Formula & Space group & Method & Result \\
\hline
Ru-Pt compound RuPt & P4/mmm & DFT-LDA & density of states within about 0.4 eV of the Fermi energy 1.264 states/eV per atom \\
lutetium nickel germanide LuNi2Ge2 & Fmmm & r²SCAN & density of states within about 0.4 eV of the Fermi energy 0.623 states/eV per atom; frequency of the highest optical mode at Γ in the computed cell 277.2 cm^-1 \\
Nb-Ru-In compound NbRu2In & I4/mmm & r2SCAN+SOC & density of states within about 0.4 eV of the Fermi energy 0.235 states/eV per atom \\
hafnium zirconium niobium nitride HfZrNbN3 & P63mc & DFT-LDA & density of states within about 0.4 eV of the Fermi energy 0.241 states/eV per atom \\